Simulation summary

When Pb2Te3Tl2 (Fdd2) is calculated with r²SCAN+rVV10, the volume is 33.6 Å³ per atom.
When AsBaRh (P63/mmc) is calculated with r²SCAN, the volume is 25.4 Å³ per atom.
We ran r²SCAN on Mg5(OH)10·18H2O (P1) and found that its volume is 7.0 Å³ per atom.
When Co3Mn2NiSi2 (P4/nmm) is calculated with r²SCAN, the volume is 11.1 Å³ per atom.